* Zr<sub>2</sub>CoZn (P4/mmm), In substitutional on Zn (In<sub>Zn</sub>), 1 out of 8: r2SCAN substitution energy 0.02 eV
* La2PdGe2 (C2/m): N12 density of states within about 0.4 eV of the Fermi level 0.692 states/eV per atom
* rock-salt CrN (Fm-3m), Hf substituting for Cr, 6.25% Hf: HSE06 (remark: not the ground state) density of states within about 0.4 eV of the Fermi level 0.064 states/eV per atom, spin polarisation near the Fermi level -25.85 %, net spin moment of the cell 44.4 μB, largest spin moment on one atom 2.648 μB
* Ca2LaNi (P4mm): MACE-MPA-0 (machine-learned potential) (remark: without LO-TO splitting) highest zone-center phonon frequency 158 cm⁻¹
* Ba<sub>2</sub>LaTaO<sub>6</sub> (R-3), Ca substitutional on La (Ca<sub>La</sub>), 1 out of 4: RS-DDH theoretical widest gap near the Fermi level 4.750 eV, theoretical gap between filled and empty levels 0.781 eV, net spin moment of the cell 1 μB, largest spin moment on one atom 0.160 μB
* PtAg<sub>8</sub> (I4/mmm), (001) surface plane, 8.0 Å thick: PBEsol surface energy 1.24 J/m²
* BaAs<sub>2</sub>P (C2/m), (001) surface plane, 4.5 Å thick: r2SCAN electron affinity 1.94 eV
* ZrIrPdAl (F-43m), neutral Zr-on-Pd antisite (Zr<sub>Pd</sub>), cell size N<sub>atoms</sub> = 32: r2SCAN density of states within about 0.4 eV of the Fermi level 0.579 states/eV per atom